First-principles data

AlNi$_{2}$AgTe$_{4}$ (I-42m), at the lattice parameters of AgZn$_{2}$AlTe$_{4}$ by DFT-r2SCAN -> nearest-neighbor distance averaged over all atoms 2.630 angstrom, mean Ni-site bond distance (CN = 4) 2.574 angstrom
Zn$_{2}$Cu$_{4}$MnMg (P4/mmm), under biaxial strain of +3% in the (100) plane, other dimensions fixed by DFT-r2SCAN -> nearest-neighbor distance averaged over all atoms 2.589 angstrom, min. Mn–1NN distance 2.579 angstrom, largest Mn–ligand distance in the first coordination shell 2.614 angstrom
Pb2ZnSnTe4 (P2/m), on the lattice of Pb2CdSnTe4 by DFT-r2SCAN -> nearest-neighbor distance averaged over all atoms 3.109 angstrom, mean Zn-site bond distance (CN = 6) 3.033 angstrom
Ca2Mg5Si3 (P4mm), on the lattice of Sr2Mg5Si3 by DFT-r2SCAN -> nearest-neighbor distance averaged over all atoms 2.785 angstrom, d$_{avg}$ (Ca site to first-shell neighbours) 3.490 angstrom
RuKO$_{3}$ (P2$_{1}$/c), under biaxial strain of +1% in the (001) plane, other dimensions fixed by DFT-HSE06 -> nearest-neighbor distance averaged over all atoms 1.957 angstrom, min. O–1NN distance 1.712 angstrom, largest O–ligand distance in the first coordination shell 2.039 angstrom
CdK$_{2}$SiS$_{4}$ (I-42m), at the lattice parameters of Ag$_{2}$CdSiS$_{4}$ by DFT-PBEsol -> nearest-neighbor distance averaged over all atoms 2.240 angstrom, mean K-site bond distance (CN = 4) 2.625 angstrom
InNaS (R-3m), on the lattice of InCuS by DFT-r2SCAN -> nearest-neighbor distance averaged over all atoms 2.426 angstrom, mean Na-site bond distance (CN = 2) 2.379 angstrom
Ni$_{4}$Zr$_{3}$Ge$_{4}$ (Immm), +4.5% shear deformation between [100] and [010] by DFT-r2SCAN -> nearest-neighbor distance averaged over all atoms 2.471 angstrom, min. Ni–1NN distance 2.362 angstrom, largest Ni–ligand distance in the first coordination shell 2.914 angstrom
caesium silver bismuth chloride double perovskite, under biaxial strain of -2.25% in the (001) plane, other dimensions fixed by DFT-HSE06 -> nearest-neighbor distance averaged over all atoms 2.883 angstrom, min. Ag–1NN distance 2.648 angstrom, largest Ag–ligand distance in the first coordination shell 2.755 angstrom
Sn$_{3}$Pd$_{2}$Ni$_{6}$Sb (Pmm2), uniaxial [001] strain of +1%, laterally clamped by DFT-r2SCAN -> nearest-neighbor distance averaged over all atoms 2.558 angstrom, min. Sb–1NN distance 2.617 angstrom, largest Sb–ligand distance in the first coordination shell 2.938 angstrom
Ni$_{4}$Co$_{3}$ (R3), +4.5% shear deformation between [1-100] and [0001] by DFT-PBEsol -> nearest-neighbor distance averaged over all atoms 2.392 angstrom, min. Ni–1NN distance 2.388 angstrom, largest Ni–ligand distance in the first coordination shell 2.499 angstrom
high-temperature barium metasilicate, under biaxial strain of +2.4% in the (001) plane, other dimensions fixed by DFT-r2SCAN -> nearest-neighbor distance averaged over all atoms 1.824 angstrom, min. Ba–1NN distance 2.629 angstrom, largest Ba–ligand distance in the first coordination shell 3.054 angstrom
Pt$_{2}$PdSi$_{4}$ (R-3m), at the lattice parameters of PdNi$_{2}$Si$_{4}$ by DFT-r2SCAN -> nearest-neighbor distance averaged over all atoms 2.350 angstrom, mean Pt-site bond distance (CN = 8) 2.387 angstrom
NiPtO4 (P-3m1), -3% uniaxial strain along [0001], other dimensions held by r²SCAN+rVV10 -> nearest-neighbor distance averaged over all atoms 1.956 angstrom, min. Pt–1NN distance 1.998 angstrom, largest Pt–ligand distance in the first coordination shell 1.999 angstrom
monofluorosilane (P2$_{1}$/c), +0.75% shear deformation between [001] and [010] by HSE06+D3 -> nearest-neighbor distance averaged over all atoms 1.504 angstrom, min. H–1NN distance 1.472 angstrom, largest H–ligand distance in the first coordination shell 1.474 angstrom
Ga$_{6}$Sr (Pm-3m), at the lattice parameters of KGa$_{6}$ by DFT-r2SCAN -> nearest-neighbor distance averaged over all atoms 2.644 angstrom, mean Sr-site bond distance (CN = 24) 4.391 angstrom
C11b PdTi$_{2}$, +0.75% shear deformation between [100] and [001] by DFT-r2SCAN -> nearest-neighbor distance averaged over all atoms 2.726 angstrom, min. Pd–1NN distance 2.726 angstrom, largest Pd–ligand distance in the first coordination shell 2.743 angstrom
Nb$_{2}$C$_{3}$ (Cmcm), at the lattice parameters of Nb$_{2}$B$_{3}$ by DFT-r2SCAN -> nearest-neighbor distance averaged over all atoms 1.841 angstrom, d$_{avg}$ (C site to first-shell neighbours) 1.900 angstrom
Pb$_{5}$GeO$_{8}$ (P-1), under biaxial strain of +2% in the (001) plane, other dimensions fixed by r²SCAN+rVV10 -> nearest-neighbor distance averaged over all atoms 2.051 angstrom, min. Pb–1NN distance 2.109 angstrom, largest Pb–ligand distance in the first coordination shell 2.488 angstrom
Mo$_{3}$Ta$_{4}$ (I4/mmm), uniaxial [100] strain of +2%, laterally clamped by DFT-r2SCAN -> nearest-neighbor distance averaged over all atoms 2.792 angstrom, min. Mo–1NN distance 2.779 angstrom, largest Mo–ligand distance in the first coordination shell 2.822 angstrom
Ge$_{2}$N$_{2}$O (Cmc2$_{1}$), +1.12% shear deformation between [100] and [010] by DFT-HSE06 -> nearest-neighbor distance averaged over all atoms 1.778 angstrom, min. N–1NN distance 1.817 angstrom, largest N–ligand distance in the first coordination shell 1.829 angstrom
Al$_{3}$PtNb$_{2}$ (P6$_{3}$/mmc), at the lattice parameters of Nb$_{2}$NiAl$_{3}$ by DFT-r2SCAN -> nearest-neighbor distance averaged over all atoms 2.570 angstrom, mean Pt-site bond distance (CN = 6) 2.473 angstrom
Bi$_{2}$TeO$_{6}$ (Cmce), uniaxial [010] strain of +2%, laterally clamped by DFT-r2SCAN -> nearest-neighbor distance averaged over all atoms 2.058 angstrom, min. Te–1NN distance 1.878 angstrom, largest Te–ligand distance in the first coordination shell 1.963 angstrom
CaSr$_{3}$O$_{12}$ (C2), +1.8% shear deformation between [010] and [001] by DFT-r2SCAN -> nearest-neighbor distance averaged over all atoms 1.713 angstrom, min. Ca–1NN distance 2.360 angstrom, largest Ca–ligand distance in the first coordination shell 2.420 angstrom
dinickel orthosilicate spinel, uniaxial [111] strain of -1.5%, laterally clamped by DFT-HSE06 -> nearest-neighbor distance averaged over all atoms 1.763 angstrom, min. Si–1NN distance 1.648 angstrom, largest Si–ligand distance in the first coordination shell 1.650 angstrom
MnMoWV (P4$_{2}$/mmc), uniaxial [001] strain of +1%, laterally clamped by DFT-r2SCAN -> nearest-neighbor distance averaged over all atoms 2.631 angstrom, min. Mn–1NN distance 2.631 angstrom, largest Mn–ligand distance in the first coordination shell 2.631 angstrom
Al$_{3}$Pt$_{2}$Ta (P4/mmm), at the lattice parameters of TaCo$_{2}$Al$_{3}$ by DFT-r2SCAN -> nearest-neighbor distance averaged over all atoms 2.540 angstrom, mean Pt-site bond distance (CN = 8) 2.521 angstrom
Nb$_{3}$V$_{4}$ (R-3m), at the lattice parameters of V$_{4}$Mo$_{3}$ by DFT-r2SCAN -> nearest-neighbor distance averaged over all atoms 2.578 angstrom, mean Nb-site bond distance (CN = 8) 2.661 angstrom
ZnLiNaO$_{2}$ (P3m1), uniaxial [0001] strain of -3.6%, laterally clamped by DFT-HSE06 -> nearest-neighbor distance averaged over all atoms 2.032 angstrom, min. O–1NN distance 1.917 angstrom, largest O–ligand distance in the first coordination shell 2.004 angstrom
AgPS (Pnma), +1.5% shear strain between [010] and [100] by DFT-HSE06 -> nearest-neighbor distance averaged over all atoms 2.186 angstrom, min. P–1NN distance 2.058 angstrom, largest P–ligand distance in the first coordination shell 2.443 angstrom
Ru$_{3}$Nb (I4/mmm), at the lattice parameters of NbAl$_{3}$ by DFT-r2SCAN -> nearest-neighbor distance averaged over all atoms 2.709 angstrom, mean Ru-site bond distance (CN = 12) 2.819 angstrom
wurtzite CdTe (P63mc), +4.5% shear strain between [0001] and [11-20] by DFT-HSE06 -> nearest-neighbor distance averaged over all atoms 2.835 angstrom, min. Te–1NN distance 2.835 angstrom, largest Te–ligand distance in the first coordination shell 2.848 angstrom